r2SCAN+D3(BJ)-ATM gives ordered GaAs<sub>0.8</sub>Sb<sub>0.2</sub> (I-4m2, No. 119) (with the lattice vectors of In<sub>5</sub>As<sub>4</sub>Sb) a theoretical VBM–CBM gap of 0.0 eV.
HISS+SOC predicts that SrAg<sub>2</sub>GeS<sub>4</sub> (I222, No. 23) has an atomic volume of 23 Å3/atom.
In the lab, unstrained ZnS (sphalerite, F-43m) shows a band gap of 3.6 eV. r2SCAN meta-GGA predicts that 15R-zinc sulfide (R3m, No. 160) (+1.6% biaxial strain in (0001), no Poisson relaxation) has a theoretical smallest direct gap of 2.639 eV.
HSE06 hybrid DFT gives NdGeBi (Cmcm, No. 63) a density of states within about 0.2 eV of the Fermi energy of 0.314 states/eV per atom, a degree of spin polarisation around E<sub>F</sub> of 8.36 % and a largest local spin magnetic moment μ<sub>spin</sub> of 3.054 Bohr magnetons.
MACE-MPA-0+D3(BJ) (machine-learned potential) gives 2H-WS2 (P63/mmc) (+2.25% shear strain between [11-20] and [0001]) an elastic strain energy of 0.443 meV atom⁻¹ and a shearing stress (τ) of 0.366 GPa.
HSE06+D3(BJ) gives ordered Si<sub>0.75</sub>Ge<sub>0.25</sub>S<sub>2</sub> (I-42m, No. 121) a hole conductivity effective mass (directional harmonic mean) of 0.887 m_0, a shear modulus (VRH average) of 23.57 GPa, a modulus of elasticity (Hill average) of 58.87 GPa, an ω<sub>max</sub>(Γ) of the simulation cell of 655.8 cm-1, an enthalpy of mixing ΔH<sub>mix</sub> from the P42/nmc end members GeS<sub>2</sub> and SiS<sub>2</sub> of -0.519 meV atom⁻¹ and a ν (Hill average) of 0.249.
DFT (PBEsol) predicts that BaSbO2Cl (Cmcm) has a mean electronic dielectric constant ε<sub>∞</sub> of 4.193 and a polarization-averaged long-wavelength refractive index of 2.048.
r2SCAN meta-GGA gives LaAu<sub>4</sub>In (F-43m, No. 216) a formation energy from the elements of -0.5 eV per atom.
TASK gives Sr2ScO3H (I4mm) a hole conductivity effective mass (directional harmonic mean) of 1.686 m_0.
DFT (PBEsol) gives Zr<sub>2</sub>AuC (R-3m, No. 166) a density of states within about 0.2 eV of the Fermi energy of 0.886 states/eV per atom, a Fermi velocity averaged over the Fermi surface of 2.802 10⁵ m/s, a shear modulus (VRH average) of 71.62 GPa, a modulus of elasticity (Hill average) of 186.9 GPa, a c<sub>11</sub> of 260.4 GPa and a c<sub>12</sub> of 87.59 GPa.
r2SCAN+rVV10 gives TaHf<sub>2</sub>S<sub>2</sub>Se<sub>4</sub> (P3m1, No. 156) a lowest zone-center optical phonon frequency (negative if imaginary) of 19.37 cm-1.
BEEF-vdW gives ScIrFeGa (F-43m) an atomic volume of 15 Å3/atom.